Simulation summary

Compound; Symmetry; Case; Theory; Remark; Result; expt.
trigonal ordered Cd0.5Zn0.5O; P3m1; -; GGA-PBEsol; -; E_form -1.21 eV per atom; -
Ni2GeSi; P21/m; (010) surface, 8.4 Å film; LDA; -; vacuum work function 5.00 eV; -
trigonal ZrZnP; P31m; sulfur replacing phosphorus (SP) (next to 3 Zn and 6 Zr), site fraction 1/9; LDA; -; electronic DOS in a window of about ±0.4 eV centered on the Fermi energy 0.584 states/eV per atom; -
MnFeP2; Pmn21; (010) surface, 15.5 Å film; GGA-PBE; doubtful: it includes the strain energy of another functional's geometry; E_surf 2.55 J/m²; -
Hf5CN4; R-3m; -; PET-OMAD-S (machine-learned potential); -; "Voigt–Reuss–Hill shear modulus 163.3 GPa; aggregate Young's modulus Y (VRH) 404.7 GPa; elastic tensor component C11 464.0 GPa; elastic tensor component C12 137.7 GPa; elastic tensor component C13 173.7 GPa; elastic tensor component C33 425.1 GPa"; -
rhombohedral ordered Mg0.25Cd0.75Te; R3m; (11-20) slab, d_slab = 4.6 Å; LDA; -; calculated lowest direct band-gap energy E_dir 2.367 eV; -
tetragonal Ag6InSn; P4/mmm; germanium replacing indium (GeIn), site fraction 1/4; GGA-PBE; doubtful: the k-mesh, or the interpolation on it, may be too coarse; electronic DOS in a window of about ±0.4 eV centered on the Fermi energy 0.264 states/eV per atom; -
tetragonal Ni2Cu; I4/mmm; (100) slab, d_slab = 4.9 Å; GGA-PBEsol; -; calculated energy gap 0.00 eV; -
Ta2WN3; P-62m; (10-10) surface, 17.9 Å film; GGA-PBE; -; vacuum work function 4.68 eV; -
cubic Cu (copper); Fm-3m; (001) slab, d_slab = 14.5 Å; PBE+D3(BJ); -; vacuum work function 4.63 eV; work function = 4.59 eV (fcc, single crystal, (001) face)
h-tungstic oxide; P6/mmm; (11-20) slab, d_slab = 12.3 Å; GGA-PBE; -; calculated energy gap 0.21 eV; WO3 (hexagonal, P6/mmm): optical gap = 3.17 eV (nanostructure, hydrothermal nanosheet film grown with 20% ethanol, UV-Vis Tauc plot)
HfTiSi2; P21/m; (010) surface, 3.7 Å film; GGA-PBE; -; vacuum work function 4.16 eV; -
cubic ordered AlSb0.75As0.25; P-43m; silicon replacing antimony (SiSb), site fraction 1/12; LDA; doubtful: it includes the strain energy of another functional's geometry; substitution energy 1.10 eV; -
cubic Sc6MgCdC2; Fm-3m; -; GGA-PBEsol; -; E_form -0.41 eV per atom; -
hexagonal BaPtSb; P-6m2; iron replacing platinum (FePt), site fraction 1/8; GGA-PBE; -; substitution energy 1.80 eV; -
Y3BiO4SeS; Amm2; -; HSEsol; doubtful: it includes the strain energy of another functional's geometry; ΔE_mix vs. Amm2 Y3BiO4Se2 and Amm2 Y3BiO4S2 2.810 meV/atom; -
orthorhombic NbW; Cmme; (010) slab, d_slab = 9.1 Å; GGA-PBE; -; calculated energy gap 0.00 eV; -
FeCo2; -; film, in (0001) orientation,, around 12 Å thick, {111} surface in the parent cubic setting, substitutional Pt on the outermost Co sites; GGA-PBEsol; -; "average nearest-neighbour interatomic distance 2.451 Å; thickness t measured between outermost atomic centres 10.62 Å; shortest interatomic distance between a substituted site and the remainder of the film 2.666 Å"; -
CoB4; Pnnm; (010) surface, 10.6 Å film; GGA-PBEsol; -; vacuum work function 5.53 eV; -
Ga2TeSe; P-3m1; -; PBE+D3(BJ); -; "length of lattice vector a 3.932 Å; lattice parameter c 16.24 Å; theoretical density 5.284 g/cc; average nearest-neighbour interatomic distance 2.512 Å; average interlayer distance d 8.121 Å"; -
Tl2O; -; N substituting for O in a sheet, 6.25% N; r²SCAN; -; "total spin moment per cell 1 Bohr magnetons; largest single-site spin moment (m_max) 0.641 Bohr magnetons"; -
CdI2-type hafnium(IV) selenide; -; -; rev-vdW-DF2; -; directional harmonic mean hole mass ⟨1/m_h*⟩⁻¹ 0.368 m_e; -
monoclinic In3GaAl4P6As2; Cm; -; HSE06; -; calculated energy gap 1.85 eV; -
trigonal S (sulphur); P3_221; -; PET-OMat-S+D3(BJ) (machine-learned potential); -; K_0 15 GPa; S (orthorhombic, Fddd): bulk modulus = 7.7 GPa